Computed values

crystal, space group, theory, result, experiment
PtNi₃, Pmmn, r2SCAN meta-GGA, net moment 0.70 μB/atom, Ni0.75Pt0.25 (alloy): saturation moment per atom = 0.44 μB
MnBa₃Sb₂O₉, P3̄m1, r²SCAN+U shifted to the HSE06 gap, refractive index at long wavelengths 2.10; electronic permittivity 4.42; refractive index at 589 nm 2.17; birefringence at long wavelengths 0.042; birefringence at 589 nm 0.159; onset of direct absorption at 1 per μm 1.59 eV, -
PbPd₂Sc, Fm3̄m, r2SCAN meta-GGA, permittivity at 633 nm (ε1) -4.6; permittivity at 633 nm (ε2) 10, -
Cs2ZrBi2, Ibam, r²SCAN+rVV10 shifted to the HSE06 gap, calculated onset above band gap 0.12 eV; onset of direct absorption at 10 per μm 1.03 eV; direct absorption at 589 nm 12 per μm; efficiency of an ideal solar cell 0.5 μm thick by direct absorption 19.1 %, -
PdSrSbO₆, P312, r2SCAN meta-GGA, states at the Fermi level 0.58 per eV per atom, -
Pb₂CaP₂, P6₃/mmc, r²SCAN+rVV10, distance to the next valence band 0.79 eV, -
ZnCaNa₂As₂, Pmc2₁, r2SCAN meta-GGA, calculated band gap 0.73 eV, -
Rh₂KSe₄, P2/m, r²SCAN+rVV10, mean interband ε2 from 800 to 2500 nm 4.6, -
Mn₅Si, Cmmm, r2SCAN meta-GGA, energy of formation -0.14 eV/atom, -
Bi2Sn2Se5, P-3m1, r²SCAN+rVV10, shear modulus 23.7 GPa; Young's modulus 59.1 GPa; Poisson ratio 0.25; density 6.90 g/cm³; hydrostatic bulk modulus 37.5 GPa; universal anisotropy index 1.4, Bi2Sn2Se5 (orthorhombic): density = 6.7046 g/cm³ (calculated from X-ray cell)
Ce₂PbRb₃S₆, C2/m, r²SCAN+rVV10, "electrons per atom (filled shells, Rb 4p) 6.0; band centre from the Fermi level (filled shells, Rb 4p) -11.11 eV; electrons per atom (filled shells, Pb 6s) 1.9; band centre from the Fermi level (filled shells, Pb 6s) -6.97 eV; electrons per atom (filled shells, Pb 6p) 1.5; electrons per atom (filled shells, Ce 5d) 1.9", -
C₂₄H₃₂N₂O₄, P1̄, r²SCAN+rVV10 shifted to the HSE06 gap, onset of direct absorption at 1 per μm 3.52 eV; calculated onset above band gap 0.05 eV; onset of direct absorption at 10 per μm 3.58 eV; direct absorption at 589 nm 0.00 per μm; efficiency of an ideal solar cell 0.5 μm thick by direct absorption 1.1 %, -